Simulation summary

Compound	System	Theory	Remark	Result
hydroxylated (101) surface of α-cristobalite SiO2, 4.9 OH nm⁻², all single silanols	reaction O-Co(C5H5)* + H2O2 → O-Co(OOH)* + CpH (co-reactant's ligand exchange; following O-H* + CoCp2 → O-Co(C5H5)* + CpH; the grafted Co is bonded to one O and one OH of the surface), 1.63 nm² cell	transition-state theory on RPBE//r2SCAN+rVV10	r2SCAN+rVV10 missed its lab check on barriers; a lower path may exist; a spin crossing wasn't calculated; the reference surface isn't in its lowest form; the reference surface relaxed to a lower form; the surface rearranged as it relaxed	log10 of the rate constant of crossing the barrier in s⁻¹ (from the adsorbed state, 300 °C) 5.0; log10 of the rate constant of crossing the barrier in s⁻¹ (from the adsorbed state, 400 °C) 6.3
hydroxylated α-Al2O3(0001), with 15.3 bridging OH per nm²	reaction O-AlMeCl* + O → O-AlCl(CH2)* + OH (hydrogen abstraction by a radical; following O-H* + AlMe2Cl → O-AlMeCl* + CH4; the grafted Al is bonded to one O and two OH of the surface), 1.37 nm² cell	transition-state theory on rev-vdW-DF2//r2SCAN+rVV10	not checked against measurements	log10 of the rate constant of crossing the barrier in s⁻¹ (from the adsorbed state, 100 °C) 10.4; log10 of the rate constant of crossing the barrier in s⁻¹ (from the adsorbed state, 200 °C) 10.9; log10 of the rate constant of crossing the barrier in s⁻¹ (from the adsorbed state, 300 °C) 11.2; log10 of the rate constant of crossing the barrier in s⁻¹ (from the adsorbed state, 400 °C) 11.5